Simulation summary

* isolated Co adatom on Pt(100): PBEsol (remark: the same calculation in r2SCAN+rVV10 missed its lab check on barriers) lowest hopping diffusion barrier 1.169 eV, exchange diffusion barrier with a surface atom 0.622 eV
* surface-fluorinated rutile-type SnO$_2$(110) with an areal F density of 9.3 nm⁻², reaction Sn(N2H4)* + 4 F* → Sn vacancy + SnF4(N2H4)(g) at a top Sn atom (originally bonded to 5 O and 1 F), A = 1.29 nm² per surface cell: rev-vdW-DF2//r2SCAN+rVV10 (remark: not checked against measurements; a state may be metastable; sensitive to the slab's thickness) energy cost of releasing the etch product from the surface into the gas phase 4.52 eV
* AlN(10$\bar{1}$0) fully terminated with OH on the top Al atoms and H on the top N atoms, one per atom, recoil ejection of NH from the surface, center-of-mass impulse on NH along the outward normal, with its N atom 2.25 Å below the highest atom and 3 N-Al bonds to the substrate, cell area 0.93 nm², T = 0 K: r2SCAN molecular dynamics (remark: not checked against measurements) est. post-escape outward K.E. of NH (recoil energy 10.84 eV) 0.26 eV, est. post-escape outward K.E. of NH (recoil energy 11.47 eV) 1.28 eV
* orthorhombic antipolar Hf$_{0.5}$Zr$_{0.5}$O$_2$ (space group No. 61, Pbca) containing barium on 6.25% of its cation sites and charge-balancing oxygen vacancies on 3.12% of its O sites, in-plane lattice fixed to the polar phase's (001) plane at -2% biaxial strain, most stable orientation of this phase, one Hf$_{15}$Zr$_{15}$Ba$_2$O$_{62}$ special quasirandom structure: HSE06 on r2SCAN+rVV10 geometries (remark: not checked against measurements) theoretical band gap E$_g$ (counting any defect levels) 5.47 eV
* OSG network (SiCOH) of composition Si$_{32}$C$_{16}$O$_{48}$H$_{32}$ whose bridging units are 25% CH$_2$, reaction Si-O + CH3OH → Si-OCH3 + H-O of one molecule with one Si-O bond, 3-bond average, typical sites: PBE0-D3(BJ) on r2SCAN+rVV10 geometries (remark: barely checked against measurements; the glass is a bond-switching model; probably about 0.2 eV too low, to judge by coupled cluster on molecules; a higher saddle may lie on the way; at some sites a higher saddle may lie on the way) TS energy (relative to the isolated molecule and bare glass) 1.85 eV, reaction barrier measured from the molecule's most stable state beside the bond 2.42 eV
* amorphous In-Ga-Zn-O (In:Ga:Zn = 5:1:6), Zn atom (bonded to 4 O and 1 H; to 4 O without the defect; 1.77 Å from the defect) at two interstitial H from a split H2 (charge 0; as one H on metal and a hydroxyl; the metals nearest to either H are Zn at 1.7 Å, Zn at 1.8 Å, In at 2.7 Å, Zn at 2.7 Å and Zn at 2.7 Å): LAK on r2SCAN geometries (remark: such values missed their lab check; a learned potential made the glass; the sign means little, as η is near 1) zinc-67 quadrupolar coupling C_Q -7.2 MHz
* zinc-blende indium phosphide, phosphorus antisite on the indium site (PIn), net spin moment: 1 μB for charge +1, 0 μB for charge 0, metastable defect configuration for charge 0: HISS (remark: from an extrapolated curve; such barriers missed their lab check, and real ones can be far lower) classical activation energy for electron capture at charge +1, from the CC diagram 0.03 eV
* free-standing Hf$_{0.5}$Zr$_{0.5}$O$_2$ slab (parent phase: polar orthorhombic Pca21, orientation: (010), cation layers: 6), polar axis c, Hf and Zr in alternate planes, 2×1 cell, bare, doped with 1 Si for Hf per 53 Å² cell, dopants in the middle layers: r2SCAN on r2SCAN+rVV10 geometries (remark: not checked against measurements) Si solution energy E$_{sol}$ (α-cristobalite as source, monoclinic HfO$_2$ as by-product) 0.884 eV per Si, unsigned change in vacuum-level step relative to the undoped film 0.18 eV
* gas-phase ligand transfer Sn(N(CH$_3$)$_2$)4 + Si$_2$H$_6$ -> SnH(N(CH$_3$)$_2$)3 + CH$_3$N(CH$_3$)SiH$_2$SiH$_3$: ωB97X-D3(BJ) new Sn–H bond length in the first product 1.71 Å, Mayer bond order between the newly bonded Sn and H atoms in the first product 0.94, first product's Hirshfeld charge on tin 0.60 e, distance between the newly bonded Si and N atoms in the second product 1.72 Å, second-product Mayer bond order for the newly created Si–N bond 1.12, reaction-site Si charge in product 2 (Hirshfeld partitioning) 0.26 e
* ordered Ga$_{0.5}$Al$_{0.5}$Sb [No. 115], rhodium substitutional on aluminum (RhAl), ordered alloy: r2SCAN+rVV10 with HSE06 band edges (remark: a charge may not be stable) lowest stable defect charge state -2 e
* wurtzite GaN co-doped with Mg (12.5% of cation sites) and W (4.17% of cation sites), stress-free, Ga$_{40}$Mg$_6$W$_2$N$_{48}$ SQS supercell, one configuration: HSE06 (remark: not checked against measurements) longitudinal acoustic velocity along c (open circuit) 7.50 km/s
* the aqueous cleavage of the Mo-O bond of MoO2(OH)-OMoO2OH (a cluster model of MoO3) by water, 1 further explicit water, in pure water, hydrolysis: LC-ωPBE-D3(BJ)/SMD//B3LYP-D4 (remark: this method missed its lab check; the metal has fewer neighbors than in many solids, so may react far more easily than its film; the metal may hold too few waters; ωB97M-V's barriers on metals are below measured ones; forms with a further bridge, which can be much lower, were left out) largest free energy barrier at 25 °C measured from the reactants or any preceding minimum 36.8 kJ/mol, per-bond log10 TST rate (rate in s⁻¹) in water alone at T = 25 °C 6.3
* the second intermediate in the aqueous cleavage of the Si-Ge bond of Si(GeH3)(OH)F-GeH3 (a cluster model of SiGe) by F⁻, 3 further explicit waters, etchant at 1 mol/L, associative path; at this point: with the bond broken and a new group on the center: B3LYP-D4/C-PCM interatomic distance r(Si-Ge) for the bond to the departing group 4.441 Å
* Zn$_2$SnO$_4$ (P$_{4122}$) with Ga at 1.5×10²¹ cm⁻³ on 6.25% of Zn sites, ordered neutral dopant array, site with 6 oxygen neighbours, undoped r2SCAN cell, site symmetry 2: r2SCAN (remark: not checked against measurements; another form is close in energy, and other methods may prefer it) SOC-induced change in E$_F$ − E$_{CBM}$ (undoped host, rigid-band approximation, same electron concentration) 0.000 eV
* ($\bar{1}$11) facet of monoclinic HfO$_2$ hydroxylated to 2.3 terminal and 2.3 bridging OH sites per nm², band of the Mo-Cl stretch of Cl bonded to Mo (mixed with the Hf-O stretch of O bonded to Hf and Mo; Hf-O stretch of OH bonded to two Hf; 2 modes per cell) at the reacting site after the step O-H* + MoO2Cl2 → O-MoO2Cl* + HCl, A$_{cell}$ = 1.3 nm²: r2SCAN+rVV10 (remark: such values missed their lab check in r2SCAN+rVV10; the product may have lower forms; less sure, as it couples to atoms that were held) lower end of the band's harmonic frequency range 406 cm-1, maximum harmonic wavenumber among the band's modes 420 cm-1
* Ga vacancy near the pseudomorphic Al$_{0.25}$Ga$_{0.75}$N/GaN(0001) interface, 3.5 Å into the Al$_{0.25}$Ga$_{0.75}$N from interface 2, the N-face (000$\bar{1}$) of GaN against Al$_{0.25}$Ga$_{0.75}$N, site bonded to 4 N: HISS (remark: one site in one model; the defect moves or rebonds away from this site; includes a wider rearrangement of the stack; the same calculation in HSE06 missed its lab check) (+4/+3) charge transition level above the VBM of GaN 0.43 eV, (+3/0) charge transition level above the VBM of GaN 0.94 eV